First-principles data

crystal & space group & method & remark & result \\
\hline
huntite-type yttrium chromium borate & - & r2SCAN+U & - & elastic stiffness constant C$_{11}$ 382 GPa; elastic stiffness constant C$_{12}$ 177 GPa; elastic stiffness constant C$_{13}$ 117 GPa; elastic stiffness constant C$_{33}$ 233 GPa; elastic stiffness constant C$_{44}$ 67.5 GPa; elastic stiffness constant C$_{14}$ 42.7 GPa \\
tetragonal Sc$_{2}$Mg$_{2}$Rh & I4/mmm & r²SCAN & - & elastic stiffness constant C$_{11}$ 108 GPa; elastic stiffness constant C$_{12}$ 42.5 GPa; elastic stiffness constant C$_{13}$ 49.3 GPa; elastic stiffness constant C$_{33}$ 76.4 GPa; elastic stiffness constant C$_{44}$ 53.3 GPa; elastic stiffness constant C$_{66}$ 18.4 GPa \\
rhombohedral Li$_{5}$Sn$_{2}$ & R$\bar{3}$m & r²SCAN & - & elastic stiffness constant C$_{11}$ 79.5 GPa; elastic stiffness constant C$_{12}$ 12.8 GPa; elastic stiffness constant C$_{13}$ -3.7 GPa; elastic stiffness constant C$_{33}$ 116 GPa; elastic stiffness constant C$_{44}$ 19.0 GPa; elastic stiffness constant C$_{14}$ 13.5 GPa \\
monoclinic Fe$_{5}$Ga & C2/m & r²SCAN & - & elastic stiffness constant C$_{46}$ 23.4 GPa \\
hexagonal KNbS$_{2}$ & P6$_{3}$/mmc & r²SCAN & - & elastic stiffness constant C$_{11}$ 146 GPa; elastic stiffness constant C$_{12}$ 52.2 GPa; elastic stiffness constant C$_{13}$ 33.6 GPa; elastic stiffness constant C$_{33}$ 166 GPa; elastic stiffness constant C$_{44}$ 44.9 GPa \\
monoclinic K$_{2}$InP$_{2}$S$_{7}$ & C2/m & r2SCAN+rVV10 & elastically unstable & elastic stiffness constant C$_{46}$ 4.6 GPa \\
Ta2SeS3 & P-6m2 & r2SCAN+rVV10 & - & elastic stiffness constant C$_{11}$ 196 GPa; elastic stiffness constant C$_{12}$ 61.8 GPa; elastic stiffness constant C$_{13}$ 8.1 GPa; elastic stiffness constant C$_{33}$ 51.1 GPa; elastic stiffness constant C$_{44}$ 9.6 GPa \\
triclinic C$_{5}$H$_{14}$Cl$_{4}$N$_{3}$Sb & P$\bar{1}$ & r2SCAN+rVV10 & - & elastic stiffness constant C$_{24}$ 0.1 GPa; elastic stiffness constant C$_{25}$ 2.7 GPa; elastic stiffness constant C$_{26}$ -2.0 GPa; elastic stiffness constant C$_{34}$ 1.1 GPa; elastic stiffness constant C$_{35}$ -3.3 GPa; elastic stiffness constant C$_{36}$ 0.7 GPa \\
monoclinic Ag$_{3}$O$_{2}$(CO$_{3}$)$_{2}$ & P2$_{1}$/c & r²SCAN & - & elastic stiffness constant C$_{44}$ 25.6 GPa; elastic stiffness constant C$_{55}$ 22.8 GPa; elastic stiffness constant C$_{66}$ 18.9 GPa; elastic stiffness constant C$_{15}$ 12.0 GPa; elastic stiffness constant C$_{25}$ 8.0 GPa; elastic stiffness constant C$_{35}$ 4.8 GPa \\
orthorhombic TaVSi & Pnma & r²SCAN & - & elastic stiffness constant C$_{11}$ 391 GPa; elastic stiffness constant C$_{12}$ 195 GPa; elastic stiffness constant C$_{13}$ 104 GPa; elastic stiffness constant C$_{22}$ 304 GPa; elastic stiffness constant C$_{23}$ 138 GPa; elastic stiffness constant C$_{33}$ 428 GPa \\
scheelite-type terbium chromate(V) & - & r2SCAN+U & - & elastic stiffness constant C$_{11}$ 261 GPa; elastic stiffness constant C$_{12}$ 141 GPa; elastic stiffness constant C$_{13}$ 106 GPa; elastic stiffness constant C$_{33}$ 226 GPa; elastic stiffness constant C$_{44}$ 62.0 GPa; elastic stiffness constant C$_{66}$ 74.8 GPa \\
YZnGa2Al & I-4m2 & r²SCAN & - & elastic stiffness constant C$_{11}$ 146 GPa; elastic stiffness constant C$_{12}$ 48.3 GPa; elastic stiffness constant C$_{13}$ 59.3 GPa; elastic stiffness constant C$_{33}$ 145 GPa; elastic stiffness constant C$_{44}$ 30.1 GPa; elastic stiffness constant C$_{66}$ 48.0 GPa \\
rhombohedral Ca$_{2}$RhPt$_{3}$ & R$\bar{3}$m & r²SCAN & - & elastic stiffness constant C$_{11}$ 253 GPa; elastic stiffness constant C$_{12}$ 102 GPa; elastic stiffness constant C$_{13}$ 90.8 GPa; elastic stiffness constant C$_{33}$ 255 GPa; elastic stiffness constant C$_{44}$ 62.7 GPa; elastic stiffness constant C$_{14}$ 14.3 GPa \\
triclinic SrFe$_{4}$O$_{8}$ & P$\bar{1}$ & r2SCAN+U & - & elastic stiffness constant C$_{44}$ 24.1 GPa; elastic stiffness constant C$_{55}$ 20.3 GPa; elastic stiffness constant C$_{66}$ 75.7 GPa; elastic stiffness constant C$_{14}$ -4.1 GPa; elastic stiffness constant C$_{15}$ 0.1 GPa; elastic stiffness constant C$_{16}$ 4.4 GPa \\
monoclinic Sc$_{8}$Ni$_{2}$Zn & C2/m & r²SCAN & - & elastic stiffness constant C$_{46}$ 5.9 GPa \\
monoclinic Mn$_{2}$CrSe$_{6}$ & C2/m & r2SCAN+rVV10 & - & elastic stiffness constant C$_{44}$ 23.0 GPa; elastic stiffness constant C$_{55}$ 20.5 GPa; elastic stiffness constant C$_{66}$ 16.5 GPa; elastic stiffness constant C$_{15}$ 10.9 GPa; elastic stiffness constant C$_{25}$ 2.0 GPa; elastic stiffness constant C$_{35}$ 16.1 GPa \\